Crystal; Symmetry; Case; expt.; Theory; Remark; Surface energy σ [J/m2]
chalcopyrite Ga2PAs; I-42d; (110) surface, 5.9 Å film; -; PET-OMat-S (machine-learned potential); -; 0.7
MnP-type PtGe; Pnma; (010) surface, 5.6 Å film; -; PBE; doubtful: it includes the strain energy of another functional's geometry; 1.2
Hf6C5(110); C2/m, no. 12; 4.7 Å slab; -; PBEsol; doubtful: it includes the strain energy of another functional's geometry; 3.1
Li2AuGa(110); F-43m, no. 216; 8.7 Å slab; -; PET-MAD-S 1.6 (machine-learned potential); -; 0.9
pyrite CoS2(001); -; 5.4 Å slab; -; MACE-MPA-0 (machine-learned potential); -; 0.5
NiCuIn(11-20); P3m1, no. 156; 8.4 Å slab; -; PBE; -; 1.0
L10-ordered MnGa(110); -; 5.8 Å slab; -; AM05; doubtful: it includes the strain energy of another functional's geometry; 1.9
Ta2O5(010); Pmmn, no. 59; 19.5 Å slab; -; PET-MAD-S 1.6 (machine-learned potential); -; 0.8
PbCl2-type SrF2(001); -; 14.8 Å slab; SrF2 (fluorite, Fm-3m): surface energy = 0.356 J/m² (controlled cleavage); LDA; -; 0.9
Cd3SeTe2(11-20); P3m1, no. 156; 6.7 Å slab; -; PW91; doubtful: it includes the strain energy of another functional's geometry; 0.2
GeSi2C2Sn(11-20); P3m1, no. 156; 3.5 Å slab; -; PET-OMAD-S (machine-learned potential); -; 0.9
Al5InN6(10-10); P31m, no. 157; 14.4 Å slab; -; PET-MAD-S 1.6 (machine-learned potential); -; 2.3
SnGeO4; P21/c; (010) surface, 9.3 Å film; -; rigid-ion Morse (force field); -; 2.1
MgPbSSe(11-20); R3m, no. 160; 8.1 Å slab; -; LDA; doubtful: it includes the strain energy of another functional's geometry; 0.6
Cs2PtH3F3(110); Fmm2, no. 42; 12.4 Å slab; -; r²SCAN; -; 0.2
In3PAs2(010); Imm2, no. 44; 19.0 Å slab; -; WC; doubtful: it includes the strain energy of another functional's geometry; 0.5
InScZnO4(11-20); R3m, no. 160; 3.4 Å slab; -; PW91; doubtful: it includes the strain energy of another functional's geometry; 1.0
NiAl3; R-3m; (11-20) surface, 4.2 Å film; -; PBEsol; -; 1.5
YP(001); Fm-3m, no. 225; 16.8 Å slab; -; LDA; -; 0.9
SrNi2Ge2(101); I4/mmm, no. 139; 7.7 Å slab; -; optB88-vdW; doubtful: it includes the strain energy of another functional's geometry; 1.1
face-centered cubic Ru(001); -; 3.8 Å slab; -; EAM (force field); -; 2.9
Hf4CN(010); Cmmm, no. 65; 7.6 Å slab; -; PBEsol; doubtful: it includes the strain energy of another functional's geometry; 2.3
L21 MnNi2Sb(110); -; 8.4 Å slab; -; PBE; doubtful: it includes the strain energy of another functional's geometry; 0.8
BaFe2S3(110); Cmcm, no. 63; 6.8 Å slab; -; PET-OMat-S (machine-learned potential); -; 0.2
L1₁-ordered PtCu(10-10); -; 5.4 Å slab; -; BLYP; doubtful: it includes the strain energy of another functional's geometry; 1.4
PtNiAl2(100); Pmn2_1, no. 31; 8.2 Å slab; -; LDA; doubtful: it includes the strain energy of another functional's geometry; 2.1
FeNi2(110); I4/mmm, no. 139; 5.3 Å slab; -; SevenNet-l3i5 (machine-learned potential); -; 2.1
AuSn3(110); P4/mmm, no. 123; 8.4 Å slab; -; PW91; doubtful: it includes the strain energy of another functional's geometry; 0.4
chalcopyrite ZnGeP2; I-42d; (110) surface, 3.9 Å film; -; PBE; -; 0.6
fluorite-type CoSi2(110); Fm-3m, no. 225; 3.8 Å slab; -; PET-OMat-S (machine-learned potential); -; 1.6
Li3InGa(11-20); R3m, no. 160; 11.5 Å slab; -; PBEsol; doubtful: it includes the strain energy of another functional's geometry; 0.8
Zr3C2N(10-10); P-31m, no. 162; 4.9 Å slab; -; MACE-MPA-0 (machine-learned potential); -; 2.7